Q: What does GGA-PBEsol give for Zr4HfO10 in Immm?
A: The electron effective mass is 0.79 m_e.

Q: What does GGA-PBEsol give for IrCu in #12?
A: The V/N is 13.5 A^3/atom.

Task: estimate the GGA-PBEsol result for GeSi9 in Imm2.
Answer: length of lattice vector a 3.859 Å, unit cell dimension b 19.29 Å, c-axis lattice parameter 5.454 Å, mass per unit volume 2.662 g/cm³ and avg. NN distance r_NN 2.356 Å

Task: estimate the rSCAN result for GaAl3B2As6 in Cm.
Answer: harmonic mean of the directional hole effective masses 0.235 m_e

Task: estimate the Tersoff (force field) result for Ge5Si in #156 (+2% (0001) biaxial strain).
Answer: lowest optical phonon frequency at Γ (imaginary shown as negative) 90.28 cm^-1

Q: What does rSCAN give for TiSiO4 in #65 (remark: doubtful: it includes the strain energy of another functional's geometry)?
A: The heat of formation is -3.00 eV/atom.

Task: estimate the GGA-PBEsol result for Hf2Ti3SiCN3 in #44 (external pressure of 3 GPa).
Answer: V/N 12.3 A^3/atom

Q: What does MACE-MPA-0 (machine-learned potential) give for KLaNb2O6 in #123 (+0.5% (100) biaxial strain)?
A: The V/N is 13.6 A^3/atom.

Task: estimate the DFT-LDA result for NaAg2PS4 in #121 (-1.2% strain applied along the [001] axis).
Answer: length of lattice vector a 5.994 Å, c-axis lattice parameter 9.266 Å, mass per unit volume 3.969 g/cm³, avg. NN distance r_NN 2.244 Å, shortest S–neighbor distance in the first coordination shell 2.052 Å and distance from S to its farthest first-shell neighbor 2.052 Å

Task: estimate the revTPSS result for Mo6GaAs in #200.
Answer: DOS within ~0.2 eV of E_F 0.465 states/eV per atom

Task: estimate the rev-vdW-DF2 result for PbZrO3 in #99 (ε_biax = +2% in the (001) plane, all other strains zero).
Answer: harmonic mean of the directional hole effective masses 0.608 m_e

Q: What does PET-OMat-S (machine-learned potential) give for CeCo2SnGe in I4mm?
A: The Voigt–Reuss–Hill shear modulus is 39.00 GPa, the Young's modulus (Voigt–Reuss–Hill average) is 102.9 GPa, the elastic stiffness constant C11 is 132.8 GPa, the elastic stiffness constant C12 is 60.99 GPa, the elastic stiffness constant C13 is 84.39 GPa and the elastic stiffness constant C33 is 133.8 GPa.

Q: What does PBE+D3(BJ) give for SiS2 in P6222?
A: The lowest optical phonon frequency at Γ (imaginary shown as negative) is -73.61 cm^-1.

Q: What does DFT-LDA give for HfSiN2O in Cm?
A: The electron effective mass is 0.98 m_e.

In experiments on unstrained CsCl (Pm-3m), the static permittivity is 7.2 (infrared reflectivity oscillator fit).
Q: What does GGA-PBEsol give for B1 CsCl (-2% (001) biaxial strain)?
A: The static k value is 5.7.

Task: estimate the GGA-PBEsol result for Ta4Ru2N3 in #12.
Answer: heat of formation -0.70 eV/atom

Q: What does RPBE give for ordered In0.75Al0.25N in #25?
A: The theoretical E_g^dir is 0.268 eV.

Q: What does GGA-PBE give for NaNbOH3 in #2?
A: The V/N is 11.9 A^3/atom.

Q: What does GGA-PBE give for InGa5P6 in #8?
A: The V/N is 21.7 A^3/atom.

Task: estimate the DFT-LDA result for β-Ti3Au in Pm-3n (+1.6% biaxial strain in the (001) plane).
Answer: DOS within ~0.2 eV of E_F 1.052 states/eV per atom

Q: What does GGA-PBE give for an ultrathin sheet of MoSSe (both in-plane lattice constants changed by +2%) (remark: doubtful)?
A: The conduction band minimum below the vacuum level is 4.77 eV.

Task: estimate the GGA-PBEsol result for LiNO3 in #167 (+0.5% strain applied along the [11-20] axis).
Answer: static k value 7.1

Q: What does GGA-PBEsol give for a sheet of Sb2SeTe2?
A: The ionisation energy is 4.94 eV.

Task: estimate the revTPSS result for RuRh in R-3m (-2.25% biaxial strain in the (11-20) plane).
Answer: V/N 13.2 A^3/atom